Q: What does r2SCAN+rVV10 give for an antiparallel bilayer of GaSe-type AlS with its upper layer shifted 1/6 of the cell's long diagonal from AbbA AccA stacking (sites lettered from the bottom, anions in capitals, AbbA BaaB is at 1/3) (remark: not checked against measurements)?
A: The energy relative to AbbA BaaB stacking is 34.50 meV per unit cell and the interlayer spacing between the facing atomic planes is 3.578 Å.